Task: estimate the HSE06 (relaxed in HSE06) result for O interstitial in amorphous Ga-Zn-O (Ga:Zn = 2:1) (peroxide site (stable at charge 0), O(1) coordinated by Ga 1.96 Å, Zn 2.02 Å, O(2) by Zn 1.98 Å, Ga 1.98 Å) (remark: a learned potential made the glass; not checked against measurements, and a related check on crystals missed; one site in one model; includes a lasting rearrangement of the glass).
Answer: transition level below conduction band (0/-1) 1.25 eV, transition level below conduction band (-1/-2) 2.10 eV, transition level above valence band (0/-2) 1.48 eV, transition level above valence band (0/-1) 1.90 eV and transition level above valence band (-1/-2) 1.06 eV

Task: estimate the DFT-r2SCAN result for N on O's site in amorphous Ga-Zn oxide (Ga:Zn = 1:1) (at an O site originally bonded to Ga at 1.85 Å, Ga at 1.89 Å, Zn at 1.97 Å) (remark: a learned potential made the glass; not checked against measurements, and a related check on crystals missed; a single hole may be bound too weakly; one site in one model).
Answer: transition level below conduction band (+1/0) 1.57 eV and transition level above valence band (+1/0) 0.03 eV

Q: What does HSE06 (relaxed in HSE06) give for N on O's site in amorphous InGaZnO4 (at an O site originally bonded to Ga at 1.92 Å, Zn at 2.00 Å, Ga at 2.11 Å, In at 2.25 Å) (remark: a learned potential made the glass; not checked against measurements, and a related check on crystals missed; one site in one model)?
A: The transition level below conduction band (+1/0) is 0.67 eV and the transition level above valence band (+1/0) is 1.79 eV.

Q: What does r2SCAN+rVV10 + SOC give for O on B's site beside O on N's site in free-standing monolayer h-BN (remark: the same atoms are lower as another defect; the conduction band edge is a weakly bound state; such values missed their lab check)?
A: The transition level below conduction band (+1/0) is 5.62 eV and the transition level below conduction band (0/-1) is 1.10 eV.